{"compound": "B4AsSb3", "space_group": "R3m", "method": "DFT (PBEsol)", "lowest Γ-point phonon frequency excluding acoustic modes (imaginary reported as negative) [cm^-1]": 75.69}